Calculated properties

## La2MgVN (P4/mmm)
r2SCAN results
formation enthalpy: -0.66 eV/atom

## RbK2BN2 (I4/mmm)
r2SCAN results
formation enthalpy: -0.53 eV/atom

## MnPd4Zn (#12)
r2SCAN results
formation enthalpy: -0.44 eV/atom

## CuIn4SnS8 (#160)
r2SCAN results
formation enthalpy: -0.65 eV/atom

## C17H13N3O (#2)
r²SCAN+rVV10 results
formation enthalpy: 0.03 eV/atom

## Sr2Gd2Ge2O (#139)
r2SCAN results
formation enthalpy: -1.50 eV/atom

## La3SbPO (P21/m)
r²SCAN+rVV10 results
formation enthalpy: -2.15 eV/atom

## MgGaSnS4 (#74)
r2SCAN results
formation enthalpy: -0.86 eV/atom